Compound	System	Theory	Remark	Result
clean TiN(100)	reaction C5H9O2* → C5H9O* + O* at a full inhibitor layer of pivalic acid (bound by tBuCOOH → C5H9O2* + ½ H2; 3.9 per nm²), surface cell area 1.78 nm²	rev-vdW-DF2//r2SCAN+rVV10	r2SCAN+rVV10 missed its lab check on layers' densities and losses	activation barrier 2.03 eV
amorphous HfO2 with 6.7 F per nm²	reaction Mo(CO)6 → Mo(CO)5* + CO, 1.19 nm² cell	rev-vdW-DF2//r2SCAN+rVV10	r2SCAN+rVV10 missed its lab check on barriers; includes a rearrangement of the surface; one patch of a glass that a learned potential made; the slab has a lower form	activation barrier (from the adsorbed state) 1.44 eV